Simulation summary

Formula & System & Functional & Remark & Result \\
\hline
hydroxylated α-cristobalite SiO2(101) (single silanols, 4.9 OH/nm²) & band of the O-H stretch of weakly hydrogen-bonded OH bonded to Hf and Si (one mode per cell) at the reacting site after the step In-O-H* + HfCl4 → In-O-HfCl3* + HCl (earlier: InMe3 binds at O-H and loses Me as CH4, then H2O replaces the grafted group's Me with OH, releasing CH4 (twice)), cell area 1.6 nm² & DFT (PBEsol) & not checked against measurements; another conformer than in r2SCAN+rVV10; the product may have lower forms; rough, from few k-points & in-plane IR intensity per cell (x + y) 1200 km/mol \\
β-Si3N4(0001) with 6.0 NH2 and 6.0 NH per nm² & band of the N-H stretch of weakly hydrogen-bonded NH bonded to two Si (2 modes per cell) at the reacting site before the step N-H* + B2H6 → N-B2H5* + H2, 1.5 nm² cell & DFT (PBEsol) & not checked against measurements & IR intensity per cell from the dynamic dipole normal to the surface 37 km/mol \\
bare Mo(110) & band of the rock of CH3 bonded to Al (mixed with the Al-C stretch of CH3 bonded to Al; the higher in wavenumber of 2 such; one mode per cell) at the reacting site after the step AlMe2(OiPr) → AlMe(OiPr)* + Me*, 1.1 nm² cell & r2SCAN+rVV10 & not checked against measurements; the product may have lower forms & IR intensity per cell from the dynamic dipole normal to the surface 24 km/mol \\
a-InGaZnO4 with 6.9 surface OH sites per nm² & band of the bend of OH bonded to Ga and In (the higher in wavenumber of 2 such; one mode per cell) at the reacting site after the step O-H* + O-MoO2Cl* → (O)2MoO2* + HCl (earlier: MoO2Cl2 binds at O-H and loses Cl as HCl), cell area 1.2 nm² & DFT (PBEsol) & not checked against measurements; one small patch, and a learned potential made the glass; the product may have lower forms & IR intensity per cell from the dynamic dipole normal to the surface 1.3 km/mol \\
hydroxylated monoclinic HfO2(-111), with 2.3 terminal OH and 2.3 bridging OH per nm² & band of the antisymmetric C-F stretch of CF bonded to C and two F (the lower in wavenumber of 2 such; one mode per cell) at the reacting site after the step OH* + CF3COOH → O2CCF3* + H2O, 1.3 nm² cell & r2SCAN+rVV10 & not checked against measurements; the product may have lower forms & IR intensity per cell from the dynamic dipole normal to the surface 6.4 km/mol \\
Si(100)-(2×1) with coadsorbed OH and H (one pair per dimer, all OH along one edge of the dimer row) & band of the Si-O stretch of O bonded to Mo and Si (mixed with the Mo-O stretch of O bonded to Mo and Si; one mode per cell) at the reacting site after the step O-H* + MoO2Cl2 → O-MoO2Cl* + HCl, cell area 1.2 nm² & DFT (PBEsol) & not checked against measurements; the product may have lower forms; rough, from few k-points & in-plane IR intensity per cell (x + y) 400 km/mol \\
OH-terminated α-Al2O3(0001) with 15.3 bridging OH nm⁻² & band of the O-H stretch of hydrogen-bonded OH bonded to two Al (the higher in wavenumber of 2 such; one mode per cell) at the reacting site before the step O-SiMe3* + TiCl4 → O-TiCl3* + SiMe3Cl (earlier: SiMe3(NMe2) binds at O-H and loses NMe2 as HNMe2), cell area 1.4 nm² & rev-vdW-DF2 & not checked against measurements & IR intensity per cell from the dynamic dipole normal to the surface 140 km/mol \\
(2×2)-O/Ir(111), 0.25 ML in fcc hollow sites & band of the skeletal bend at CH bonded to two C and Ru (mixed with the antisymmetric Ru-C stretch of CH bonded to two C and Ru; 2 modes per cell) at the reacting site after the step RuCp2 → Ru(C5H5)* + C5H5*, cell area 1.0 nm² & rev-vdW-DF2 & not checked against measurements; the product may have lower forms & IR intensity per cell from the dynamic dipole normal to the surface 0.2 km/mol \\
H/Si0.5Ge0.5(100)-(2×1) with two H per dimer (one on each atom) & band of the bend of GeH bonded to Ge and two Si (2 modes per cell) at the reacting site after the step Si-H* + MoO2Cl2 → Si-MoO2Cl* + HCl, cell area 1.2 nm² & r2SCAN+rVV10 & not checked against measurements; one random arrangement of the alloy; the product may have lower forms & IR intensity per cell from the dynamic dipole normal to the surface 0.4 km/mol \\
uncovered (0001) face of ruthenium & band of the up-and-down vibration of H bonded to three Ru (2 modes per cell) at the reacting site after the step SiH2Cl* → SiH2* + Cl* (earlier: SiH2Cl2 dissociates at its bond to Cl), cell area 1.0 nm² & r2SCAN+rVV10 & not checked against measurements; two H had left the Si atom beforehand, which the equation doesn't show; the product may have lower forms & IR intensity per cell from the dynamic dipole normal to the surface 0.6 km/mol \\
GaAs(110) slab with a single H adsorbed on every top-layer As and a single OH on every top-layer Ga & band of the rock of CH3 bonded to Si (the 3rd highest in wavenumber of 3 such; one mode per cell) at the reacting site after the step O-H* + SiMe3(NMe2) → O-SiMe3* + HNMe2, cell area 1.4 nm² & r2SCAN+rVV10 & not checked against measurements; the product may have lower forms & IR intensity per cell from the dynamic dipole normal to the surface 0.1 km/mol \\